{"formula": "(110) orthorhombic AuGa surface", "sg": "Pnma", "case": "thickness t = 7.8 Å", "xc": "DFT (PBEsol)", "remark": "doubtful", "DOS near EF (about ±0.2 eV) [states/eV per atom]": 0.303}
{"formula": "monoclinic CsHg2TlTe2Se2", "sg": "C2", "xc": "hybrid DFT (HSE06)", "calculated bandgap [eV]": 1.98}
{"formula": "tetragonal Sn6SiO8", "sg": "I-4m2", "xc": "LAK", "calculated width of the largest electronic gap close to EF [eV]": 1.734, "calculated HOMO-LUMO gap [eV]": 1.734}
{"formula": "monoclinic In3Ga4AlSb8", "sg": "Cm", "case": "neutral Sb antisite on the In site (Sb(In)) (site 1 of 3), 48-atom supercell", "xc": "mBEEF", "remark": "doubtful: the moment doesn't fit the electron count, so bands are partly filled on this k-mesh", "net magnetic moment of the simulation cell (spin only) [μB]": 0.649, "maximum site-projected spin moment [μB]": 0.097}
{"formula": "tetragonal KNaLi2S2", "sg": "P4mm", "case": "neutral vacant S site (Va(S)) (site 2 of 2), 24-atom supercell, referenced to the pure elements", "xc": "DFT (r2SCAN)", "formation energy E_f [eV]": 5.16}
{"formula": "TaMo2C", "sg": "P63/mmc", "case": "(11-20) surface, 6.0 Å film", "xc": "hybrid DFT (HSE06)", "remark": "doubtful: it includes the strain energy of another functional's geometry", "surface energy γ [J/m2]": 3.00}
{"formula": "HfZr3S4Se4", "sg": "P1", "case": "neutral Se interstitial, 24-atom cell, from the pure elements", "xc": "r2SCAN+D3(BJ)", "formation energy E_f [eV]": 1.69}
{"formula": "monoclinic TlAuSe", "sg": "C2/m", "case": "substitutional P impurity at the Se site (P(Se)), on 1 of 12 sublattice sites", "xc": "DFT (r2SCAN)", "DOS near EF (about ±0.4 eV) [states/eV per atom]": 0.157}
{"formula": "rhombohedral potassium trifluorostannate(II)", "sg": "R-3", "case": "substitutional O impurity at the F site (O(F)), O doping level: 16.7%", "xc": "hybrid DFT (HSE06)", "c-axis length [Å]": 16.26, "average nearest-neighbor distance at the doped site [Å]": 2.029, "relative change in volume per atom [%]": -3.907}
{"formula": "CuAu-type copper indium disulfide", "case": "substitutional Ir impurity at the In site (Ir(In)), on 1 of 8 sublattice sites", "xc": "hybrid DFT (HSE06)", "calculated width of the largest electronic gap close to EF [eV]": 0.444, "calculated HOMO-LUMO gap [eV]": 0.000, "net magnetic moment of the simulation cell (spin only) [μB]": 2, "maximum site-projected spin moment [μB]": 1.129, "experiment": "undoped CuInS2 (phase not stated): band gap = 1.45 eV (photocathode material)"}
{"formula": "Ti3Pt5Ag4", "sg": "Cm", "xc": "PET-OMat-S (machine-learned potential)", "polycrystalline shear modulus in the Voigt-Reuss-Hill approximation [GPa]": 30.80, "polycrystalline Young's modulus (Hill) [GPa]": 84.57, "highest zone-center phonon frequency of the computed cell [cm⁻¹]": 244.4, "E_mix (ref. Pt2Ag and Ti2Ag, both Cmmm) [meV per atom]": -381.9, "ν_VRH": 0.373, "polycrystalline longitudinal elastic wave velocity vl [km/s]": 3.420}
{"formula": "Sr3GeO", "sg": "Pnma", "case": "(100) surface, 7.1 Å film", "xc": "r2SCAN+D3(BJ)-ATM", "electron affinity [eV]": 1.77}
{"formula": "Li4SrBi2", "sg": "R-3m", "case": "(11-20) surface, 11.9 Å film", "xc": "DFT (r2SCAN)", "ionization energy [eV]": 4.05}
{"formula": "tetragonal Sr7TaO8", "sg": "I4/mmm", "case": "dopants on mutually distant sites", "xc": "DFT (PBEsol)", "remark": "doubtful", "net magnetic moment of the simulation cell (spin only) [μB]": 0.237, "maximum site-projected spin moment [μB]": 0.125, "pair interaction energy (negative = attractive) [eV]": -0.962}
{"formula": "orthorhombic AgBi3O4Br2", "sg": "Amm2", "case": "substitutional Sn impurity at the Bi site (Sn(Bi)) (site 2 of 3), on 1 of 9 sublattice sites", "xc": "DFT (r2SCAN)", "net magnetic moment of the simulation cell (spin only) [μB]": 1, "maximum site-projected spin moment [μB]": 0.178}
{"formula": "(100) tetragonal PtAgCu2 surface", "sg": "I4/mmm", "case": "thickness t = 4.0 Å", "xc": "hybrid DFT (HSE06)", "remark": "doubtful: it includes the strain energy of another functional's geometry", "surface energy γ [J/m2]": 1.27}